DFT results

* IrIn₃F (Cmmm, #65), 193Ir Mössbauer parameters: r2SCAN+rVV10 QS(Ir) 1.40 mm/s, V_zz(Ir) 8.42 ×10²¹ V/m², EFG asymmetry parameter η at the Ir site 0.68
* Hf₃VGa₂N₂ (P3m1, #156): r2SCAN + spin-orbit coupling magnetic anisotropy constant K -0.49 MJ/m³, magnetocrystalline anisotropy (MCA) -0.35 meV per magnetic atom
* Fe₃IrSi₄ (R3, #146): r2SCAN + spin-orbit coupling orbital moment μ_L of Fe for spins parallel to [1 0.83 −0.10] 0.025 μB, orbital moment μ_L of Ir for spins parallel to [1 0.83 −0.10] 0.009 μB, orbital moment μ_L of Fe for spins parallel to [0.04 0.39 1] 0.021 μB, orbital moment μ_L of Ir for spins parallel to [0.04 0.39 1] 0.009 μB
* Zr6ON2 (Pnnm): r2SCAN lowest plasmon energy 15.27 eV, hyperbolic bandwidth 0.00 eV
* C20H11N3 (P-1): r2SCAN+rVV10 shifted to the HSE06 gap direct absorption coefficient at 589 nm 8.5 per μm
* amorphous As16Sb8Se76: r2SCAN+D3 (remark: a learned potential made the glass; the network and its density may be an artifact of the potential) calculated band gap (tail states excluded) 1.591 eV
* amorphous Mg56Cu23P21: r2SCAN (remark: a learned potential made the glass; the density missed its lab check) mean coordination by solid-angle shells 10.607, mean bond length by solid-angle shells 2.869 Å
* Rb2MnIr3O12 (R-3m): r2SCAN V_zz(Mn) -0.01 ×10²¹ V/m², V_zz(Ir) -17.5 ×10²¹ V/m²